First-principles data

Task: estimate the DFT (PBEsol) result for the lead zirconium titanium oxide Pb3ZrTi2O9 (P4mm).
Answer: lattice parameter along the a axis 3.951 Å, lattice constant c 12.60 Å, density 8.046 g/cm3 and mean nearest-neighbour (NN) spacing 2.040 Å

Q: What does DFT-LDA give for the scandium gallium nitride ScGa2N3 (P3m1)?
A: The C33 is 311.3 GPa and the C44 is 52.65 GPa.

Q: What does DFT-LDA give for SbScO3 (P4mm)?
A: The average electron effective mass is 0.31 m₀.

Q: What does GLLB-SC give for Sn2GeSi7 (Cm) (+2% biaxial strain in the (010) plane)?
A: The average electron effective mass is 0.27 m₀.